Calculated properties

When a free-standing [100] NW (diameter 1.2 nm) of tetragonal tantalum phosphide (No. 109) (24-atom Ta12P12 repeat unit, competing spin configuration, largest moment 0.3 μB, sum of moments 0.02 μB) is calculated with RPBE on rescaled r2SCAN geometries (remark: functionals differ widely on its moments), the energy per 24-atom cell above the magnetic state with local moments of up to 0.23 μB totaling 0.48 μB is 0.018 eV.